| crystal | symmetry | case | functional | remark | result |
|---|---|---|---|---|---|
| monoclinic zirconium oxide | - | pair made of Y substituting for Zr and the F interstitial, defect charge of -2 | r2SCAN meta-GGA | such values missed their lab check | initial-state ΔE_B(O 1s), defective minus perfect crystal, for a single atom 2.0 Å from the defect centre (lower signed value of 2 site types there) -0.93 eV; O 1s BE(defective) − BE(pristine), initial state only, single atom, higher-valued of 2 kinds of site at 2.0 Å from the defect centre -0.78 eV; initial-state O 1s core-level binding energy shift relative to the pristine crystal for an atom 2.5 Å from the defect center -0.48 eV; initial-state O 1s core-level binding energy shift relative to the pristine crystal for an atom 2.7 Å from the defect center -0.53 eV; initial-state O 1s core-level shift (CLS, binding-energy scale) from the perfect lattice for one atom in the shell 3.0 Å from the defect center, ranked 3rd of the shell's 3 site classes by decreasing value -0.54 eV; O 1s BE shift vs. defect-free bulk in the initial-state approximation (single atom 3.0 Å from the defect centre, 2nd highest in value of 3 environments at this distance) -0.47 eV |
| monoclinic hafnium dioxide | P2_1/c | pair made of La substituting for Hf and S substituting for O, net charge +1, at the O lattice position having 3 Hf atoms 2.04 to 2.14 Å away | r2SCAN meta-GGA | such values missed their lab check | initial-state O 1s core-level binding energy shift relative to the pristine crystal for an atom 3.2 Å from the defect center 0.37 eV; initial-state O 1s core-level binding energy shift relative to the pristine crystal for an atom 3.3 Å from the defect center 0.19 eV; initial-state O 1s core-level binding energy shift relative to the pristine crystal for an atom 3.8 Å from the defect center 0.40 eV; initial-state ΔE_B(O 1s), defective minus perfect crystal, for a single atom 3.9 Å from the defect centre (lower signed value of 2 site types there) -0.10 eV; O 1s BE(defective) − BE(pristine), initial state only, single atom, higher-valued of 2 kinds of site at 3.9 Å from the defect centre 0.01 eV; initial-state O 1s core-level binding energy shift relative to the pristine crystal for an atom 4.1 Å from the defect center 0.23 eV |
| rock-salt magnesia | - | pair made of B substituting for Mg and a Mg-site vacancy, defect charge of -1 | r2SCAN meta-GGA | such values missed their lab check | initial-state chemical shift of the O 1s binding energy with respect to the defect-free host, averaged over 2 atoms located 1.3 Å from the center of the defect 0.85 eV; initial-state O 1s core-level binding energy shift relative to the pristine crystal for an atom 2.0 Å from the defect center 1.16 eV; initial-state ΔE_B(O 1s), defective minus perfect crystal, for a single atom 2.7 Å from the defect centre (lower signed value of 2 site types there) -1.15 eV; O 1s BE(defective) − BE(pristine), initial state only, single atom, higher-valued of 2 kinds of site at 2.7 Å from the defect centre -0.99 eV; initial-state O 1s core-level binding energy shift relative to the pristine crystal for an atom 2.9 Å from the defect center -1.19 eV; initial-state chemical shift of the O 1s binding energy with respect to the defect-free host, averaged over 2 atoms located 3.3 Å from the center of the defect -1.10 eV |
| hafnon (hafnium orthosilicate) | - | pair made of a Si-on-Hf antisite and Ti substituting for Hf, defect charge of 0 | r2SCAN meta-GGA | such values missed their lab check | initial-state ΔE_B(O 1s), defective minus perfect crystal, for a single atom 3.2 Å from the defect centre (lower signed value of 2 site types there) -0.79 eV; O 1s BE(defective) − BE(pristine), initial state only, single atom, higher-valued of 2 kinds of site at 3.2 Å from the defect centre 0.51 eV; initial-state O 1s core-level binding energy shift relative to the pristine crystal for an atom 3.3 Å from the defect center 0.95 eV; initial-state O 1s core-level binding energy shift relative to the pristine crystal for an atom 3.5 Å from the defect center 0.71 eV; initial-state O 1s core-level binding energy shift relative to the pristine crystal for an atom 3.6 Å from the defect center 0.04 eV; initial-state O 1s core-level binding energy shift relative to the pristine crystal for an atom 3.7 Å from the defect center 0.02 eV |